Computed values

Crystal; System; Theory; Integrated spin density on the MeO moiety (Hirshfeld partitioning)
gaseous InMe2(OMe)⁻; doublet, anion of: methoxodimethylindium; ωB97X-D3(BJ); 0.06